DFT results

| Compound | Space group | Method | Real part of the dielectric function at 633 nm | ε2 at 633 nm |
|---|---|---|---|---|
| hexagonal UCoAl4 | P-62m | DFT-r2SCAN | -0.95 | 26 |